Task: estimate the DFT (PBEsol) result for C15 CaIr2 (space group Fd-3m).
Answer: volume 18 Å3/atom

Q: What does DFT (PBEsol) give for CaCu5 (space group P6/mmm) (remark: without LO-TO splitting)?
A: The highest optical phonon frequency at Γ is 269 cm⁻¹.

Q: What does TPSS give for CaF2 (space group Fm-3m) (-1.5% biaxial strain in the (001) plane)?
A: The harmonic mean of the directional hole effective masses is 1.898 m_e.

Q: What does PET-OMat-S (machine-learned potential) give for HfTiSi4 (space group F222)?
A: The Hill shear modulus is 90.94 GPa, the Hill Young's modulus EH is 222.5 GPa, the VRH Poisson's ratio is 0.223, the longitudinal wave speed cL in a polycrystal is 6.447 km/s, the polycrystalline transverse sound velocity is 3.849 km/s and the Debye temperature ΘD from the average sound velocity is 511.2 K.